Formula  System  Theory  Remark  Transition-state energy relative to the gas-phase reactant [eV]
decomposition of surface-bound BH3 to surface-bound BH2 and H on Mo(110) with 2.9 coadsorbed (CH3)3CN per nm²  supercell area of 1.75 nm²  optB88-vdW//rev-vdW-DF2  the same calculation in rev-vdW-DF2 missed its lab check on clean surfaces' barriers; the barrier may be too high, as the path starts above the reactants' lowest state; any barrier to entering the layer is left out  -2.28
reaction Ru(acac)2(CO)2* → Ru(CH3C(O)CHC(CH2)O)(acac)(CO)2* + H* on Ru(0001) precovered with 12.6 Si per nm²  1.59 nm² cell, acac: acetylacetonate  RPBE//rev-vdW-DF2  the layer has a lower arrangement that the search missed; the barrier may be far too high, as the path may not begin at the reactant's lowest pose; the surface itself rearranges; the layer rearranges into a lower form than its reference; the search may have missed a lower arrangement of the layer; only an estimate, as no saddle converged  2.20